Calculated properties

When YNbP$_2$ (space group R-3m, no. 166) (with the lattice vectors of YHfP$_2$) is calculated with PBEsol, the product of resistivity and electron mean free path in the ab plane is 18.30 10⁻¹⁶ Ω m² and the ρ$_{0λ}$ along c is 24.68 10⁻¹⁶ Ω m².